Simulation summary

InSe(010) surface (Pnnm), outermost layer Se, subsurface In by r²SCAN+rVV10 => surface energy 0.7 J/m2
Bi8Se3(01-12) surface (R-3m), outermost layer Bi, subsurface Bi and Se by r²SCAN+rVV10 => mean surface energy 0.56 J/m², mean tensile surface stress averaged over directions 0.8 N/m